vertical stack of monolayer MoS₂ (top) and polar monolayer CuInP₂Se₆ (bottom), 2×2 MoS₂ overlayer on the face opposite Cu of a 1×1 polar layer strained to match it, polarization directed away from the overlayer by r²SCAN+rVV10 (remark: not checked against measurements) => valence band offset (MoS2's edge minus the polar layer's) -0.133 eV, valence band edge of MoS2 relative to the vacuum below the polar layer -5.647 eV, conduction band offset (MoS2's edge minus the polar layer's) 0.075 eV, conduction band edge of MoS2 relative to the vacuum below the polar layer -3.931 eV
the reaction chd* → cyclo[CH2CHCHCHCHCH]* + H* on Al-terminated RuAl(100), chd: 1,3-cyclohexadiene by rev-vdW-DF2 (remark: not checked against measurements) => reaction energy (each species adsorbed separately) 0.14 eV
etch reaction of Ge(GeH₃)(OH)₂-GeH₃ with N(CH₃)₄⁺/OH⁻ (germanium cluster model, Ge-Ge bond breaking, aqueous), associative mechanism, 3 additional explicit waters, preformed etchant complex at 1 mol/L by ωB97M-V/C-PCM//B3LYP-D4 (remark: this method missed its lab check; the change with temperature is unreliable; ωB97M-V's barriers for Ge and SiGe are far above those from measured etch rates) => log10 of the Eyring rate per bond in s⁻¹ (80 °C, 1 mol/L of preassociated etchant) 4.6
monoclinic hafnium oxide [P2₁/c, monoclinic], Hf-site Au, charge -2, spin 1/2, about C1 symmetry, nucleus: O with 2 Hf at 1.98 to 2.10 Å and 1 Au at 2.06 Å, 2.06 Å from the atom with the most spin by DD-PBE0 on HSE06 geometries => isotropic ¹⁷O hyperfine coupling a -59.6 MHz, axial ¹⁷O hyperfine coupling b (A∥ = a + 2b) -15.4 MHz, quadrupole coupling eQVzz/h of ¹⁷O -3.96 MHz, net spin on the atom (in its Voronoi cell) 0.093 electrons
unsupported (110) slab of rutile TiO₂ (space group P42/mnm) containing 4 cation layers, -2% in-plane biaxial strain, unpassivated by HSE06 on r²SCAN+rVV10 geometries (remark: not checked against measurements; these methods wrongly put other TiO2 phases below rutile) => energy relative to the bulk rutile (P42/mnm) phase without strain 155.8 meV per cation, energy of the equally strained crystal that it was cut from relative to the bulk rutile (P42/mnm) phase without strain 43.1 meV per cation
β-ZrF₄ (100) facet, ligand transfer F* + HCl → Cl* + HF, which hands Cl to a top Zr atom (originally bonded to 6 F), 1.54 nm² slab cell by transition-state theory on RPBE//r²SCAN+rVV10 (remark: r2SCAN+rVV10 missed its lab check on barriers; a barrierless path may exist; the products lie above the transition state) => log10 of the rate of crossing the barrier in s⁻¹ (from the gas at 1 Torr, per free site, 150 °C) -4.2, log10 of the rate of crossing the barrier in s⁻¹ (from the gas at 1 Torr, per free site, 250 °C) -3.0, log10 of the rate of crossing the barrier in s⁻¹ (from the gas at 1 Torr, per free site, 350 °C) -2.1
Si₃₆N₂₂C₂₈H₅₄ model of a-SiCN:H at 39 at% H, reaction Si-N + H2O → Si-OH + H-N of one molecule with one Si-N bond, average of 3 typical bonds by r²SCAN on r²SCAN+rVV10 geometries (remark: the same calculation in r2SCAN+rVV10 missed its lab check on reaction energies; the glass is a bond-switching model; at some sites the attacked bond doesn't fully break) => reaction energy (from the free gas and the empty glass, negative if favourable) 0.75 eV
a-InGaZnO₄, O atom (bonded to 1 In, 1 Ga and 2 Zn; 3.41 Å from the defect) at an O vacancy holding one H (charge +1; as H on metal; the missing O was bonded to 1 In, 1 Ga and 2 Zn; nearest metals Zn at 2.1 Å, Ga at 2.1 Å, In at 2.1 Å, Zn at 2.3 Å and Zn at 3.3 Å) by HSE06 on r²SCAN geometries (remark: such values missed their lab check; a learned potential made the glass) => quadrupole coupling C_Q of ¹⁷O -3.07 MHz
monoclinic P21/c Hf₀.₅Zr₀.₅O₂ doped with 6.25% Te on the cation sites, 0 GPa, Hf₁₅Zr₁₅Te₂O₆₄ quasirandom supercell, single configuration by DFT-PBEsol (remark: not checked against measurements) => theoretical band gap (counting any defect levels) 3.12 eV
stepped 4H-SiC(0001) surface with bilayer steps, H-terminated except at the reaction site, reaction SiH2(g) → SiH2* (addition to dangling bonds; the Si atom bridges the two sites) at two neighbouring atoms of a step's edge (bare C and bare C), in-plane supercell area 2.62 nm² by r²SCAN+rVV10 (remark: not checked against measurements; a structure isn't fully relaxed; one of the step's bonds has already formed) => adsorption energy before reaction (negative if bound) -3.73 eV
Sc-substituted wurtzite AlN (8.33% cation-site substitution), (0001) film, equibiaxial strain +1%, one SQS realization (Al₄₄Sc₄N₄₈), single polarization domain by DFT (r2SCAN) (remark: not checked against measurements) => piezoelectric constant e33 1.92 C/m², piezoelectric constant e31 -0.57 C/m², piezoelectric constant e15 -0.22 C/m², piezoelectric constant e31,f of a clamped film -1.28 C/m²
elementary step MoO₂Cl₂* → MoO₂Cl* + Cl* on the Si termination of tetragonal MoSi₂(112) at 7.3 nm⁻² O precoverage, slab cell with a surface area of 1.24 nm² by rev-vdW-DF2 (remark: this method missed its lab check on clean surfaces' barriers; the layer has a lower arrangement that the search missed; the surface itself rearranges; may include a further rebuilding of the surface; the clean surface's value is doubtful) => energy of the transition state less that on the clean surface, both relative to the gas -0.38 eV
polar Pca2₁ phase of Hf₀.₅Zr₀.₅O₂ with 6.25 cat.% Er and compensating vacancies on 1.56% of O sites, stress-free, one Hf₁₅Zr₁₅Er₂O₆₃ SQS, homogeneous ferroelectric reversal along the tetragonal-mediated path by DFT (r2SCAN) (remark: the same calculation in r2SCAN+rVV10 missed its lab check; real films switch at far lower fields) => intrinsic coercive field from the path's steepest slope (forward) 11.2 MV/cm, intrinsic coercive field from the path's steepest slope (backward) 8.7 MV/cm
CsGa7 [R-3m], r2SCAN structure by r²SCAN with spin–orbit coupling + Boltzmann transport with a constant mean free path (remark: the same calculation in r2SCAN missed its lab check; a component's sign depends on the scattering that is assumed; so anisotropic that a polycrystal's value can lie far from the mean) => ordinary weak-field Hall coefficient at 295 K (negative if electron-like) (field along a) -76.6 ×10⁻¹⁰ m³/C, ordinary weak-field Hall coefficient at 295 K (negative if electron-like) (field along c) -14.3 ×10⁻¹⁰ m³/C, ordinary weak-field Hall coefficient at 295 K (negative if electron-like) (averaged over directions) -55.9 ×10⁻¹⁰ m³/C
single ruthenium adatom at a B step with a triangular microfacet on Ru(0001), with Cu in every third edge site by transition-state theory on r²SCAN+rVV10 with PBEsol's prefactor (remark: this method missed its lab check on barriers; the program warned about an electronic state; functionals disagree on its spin; the slab's magnetism may be an artefact; the added element's arrangement is assumed) => rate per path of hopping along the step's foot (25 °C) 0.034 s⁻¹, rate per path of hopping along the step's foot (100 °C) 18 s⁻¹, rate per path of hopping along the step's foot (250 °C) 24000 s⁻¹, rate per path of hopping along the step's foot (400 °C) 1.3e+06 s⁻¹
diamond cubic silicon [Fd-3m, cubic], interstitial Hf, charge +2, spin 1, about C3v symmetry, nucleus: Si with 4 Si at 2.33 to 2.36 Å, 4.85 Å from the atom with the most spin, mean of 3 alike by hybrid DFT (HSE06) (remark: the ground state is unsure; the isotropic part lacks core polarization) => principal ²⁹Si hyperfine value (smallest in size) -10.1 MHz, principal ²⁹Si hyperfine value (middle in size) -10.3 MHz, principal ²⁹Si hyperfine value (largest in size) -11.9 MHz